Simulation summary

compound	system	method	remark	result
HCOOH* → HCOO* + H* reaction on toluene-precovered (1.1 toluene/nm²) Mo(110)	1.75 nm² surface supercell	harmonic transition-state theory on RPBE//rev-vdW-DF2	any barrier to entering the layer is left out	log₁₀ of the reaction probability per gas-surface collision at 300 °C, without blocking by the layer -3.4
As1 Ga1	complex formed by a substitutional Be impurity at the Ga site and a substitutional O impurity at the As site, charge 0, C3v symmetry, atom: the defect's O, with 3 Ga as neighbours	DFT (r2SCAN)	-	Einstein frequency along the stiffest axis (all other atoms fixed) 390 1/cm; Einstein wavenumber along the intermediate principal axis (all other atoms fixed) 389 1/cm; lowest principal Einstein frequency of the atom with the rest of the lattice held fixed 255 1/cm
Al1 N1	complex formed by a substitutional Ge impurity at the Al site and a substitutional Ti impurity at the Al site, charge -2, atom: Ge with 3 N at 1.99 to 2.10 Å and 1 Ti at 2.40 Å, part of the defect	PBEsol ΔSCF on r2SCAN geometries	such values missed their lab check	Ge 2p XPS chemical shift vs. Ge on the Al site (q = +1) -3.36 eV
gas-phase silylation MoH2(EtCp)2 + SiH4 → MoH(EtCp)2(SiH3) + H2	-	PBE0-D3(BJ)//ωB97X-D3(BJ)	not checked against measurements	activation enthalpy ΔH‡ at 298 K for the singlet pathway from isolated reactants 171.5 kJ/mol
CH2NH* → CHNH* + H*, Al/Cu-terminated η2-CuAl(001), axes b < c < a	-	harmonic transition-state theory on r2SCAN+rVV10//rev-vdW-DF2	the same calculation in rev-vdW-DF2 missed its lab check on barriers	log10 k_fwd (s⁻¹) at 200 °C 7.0; log10 k_fwd (s⁻¹) at 300 °C 8.1; log10 k_fwd (s⁻¹) at 400 °C 8.9; log10 of the reverse rate coefficient in s⁻¹ per surface site at 300 °C, for unit coverages of the reacting species 10.6; log10 of the reaction probability per incident gas molecule at 300 °C 0.0
Ru at the Σ = 5 (310)[001] symmetric tilt grain boundary in bcc W	occupying W lattice sites, 3.15 solutes per nm²	r2SCAN + Landauer transport	this method missed its lab check on pure metals' clean boundaries; may not be converged	excess specific resistance relative to the clean boundary 0.030 fΩ m²; specific resistance (resistance × area) 1.16 fΩ m²; average reflection probability R 50.3 %; Landauer conductance per unit area 0.4324 ×10¹⁵ S/m²
F-covered Rh(100) at a coverage of 0.9 F atoms/nm², starting from the clean surface	reaction 1/2 F2(g) → F(surface), surface unit cell of 1.15 nm²	RPBE//r2SCAN+rVV10	r2SCAN+rVV10 missed its lab check	mean reaction energy between zero coverage and this coverage -2.50 eV
ZrSSe (S/Zr/Se, bottom to top) atop monolayer SnS2, AbC BaC stacking	stacking listed bottom to top, anions in uppercase, layers strained to a common in-plane lattice constant	DFT (LDA)	not checked against measurements	VBM relative to the vacuum level above -5.908 eV; CBM energy referenced to the top-surface vacuum level -5.518 eV
cassiterite (SnO2)	interstitial Mg, N_defect = 1e20 cm^-3, charge state +2, free-carrier scattering omitted	PBEsol (partly with r2SCAN force constants) + T-matrix and Boltzmann transport	the same calculation in r2SCAN missed its lab check on dopants that give free carriers; the defect's scattering is probably a little low	average phonon-defect scattering rate at 1.5 THz 2.9 ns⁻¹; average phonon-defect scattering rate at 2 THz 13 ns⁻¹; average phonon-defect scattering rate at 3 THz 90 ns⁻¹; average phonon-defect scattering rate at 4 THz 100 ns⁻¹; average phonon-defect scattering rate at 6 THz 110 ns⁻¹; average phonon-defect scattering rate at 8 THz 150 ns⁻¹
NH2 on unpassivated ZrN(100)	not dissociated, surface concentration 0.73E14 cm-2	r2SCAN+rVV10	the program warned about an electronic state	Q_Bader(adsorbate), net -0.69 e; ΔΦ 0.01 eV; magnitude of the net Hirshfeld spin moment on the adsorbate 0.00 Bohr magnetons
O1 Zn1	complex formed by a substitutional N impurity at the O site and a Zn vacancy, total magnetic moment 0 μB for q = +3 and 1 μB for q = +2, metastable configuration at q = +2	HISS	it has rearranged away from the named sites; the same atoms are lower as another defect; one charge is never the lowest (negative U); this method missed its lab check	(+2/+3) CTL above the VBM 1.72 eV; (+2/+3) CTL below the CBM 1.74 eV
zero-bias junction of FE HfO2(001) (Pca2_1) with Ti-terminated TiN(111) on both sides	8 cation planes thick, rock-salt TiN strained to fit the film, abrupt single-domain model, polarization counted from cubic fluorite, with 1 O added for each outermost cation at its top interface	TASK on r2SCAN+rVV10 geometries	not checked against measurements	ΦBn(P↑) − ΦBn(P↓), averaged over both interfaces -0.56 eV